DFT results

compound; case; functional; remark; result
zinc-blende gallium phosphide; Ta substitutional on Ga, charge 0, spin 1, about Td symmetry, nucleus: Ga with 4 P at 2.36 Å, 7.72 Å from the atom with the most spin, mean of 12 alike; DFT-HSE06; the isotropic part lacks core polarization; "isotropic ⁶⁹Ga hyperfine coupling a 3.06 MHz; axial ⁶⁹Ga hyperfine coupling b (A∥ = a + 2b) 0.16 MHz"
gas-phase metathesis TaBr₅ + Al(N(CH₃)₂)3 → Ta(N(CH₃)₂)Br₄ + Al(N(CH₃)₂)2Br; -; ωB97X-D3(BJ); -; "reaction entropy at 298 K and 1 bar 31.8 J/(mol K); zero-point contribution to the reaction enthalpy 1.7 kJ/mol"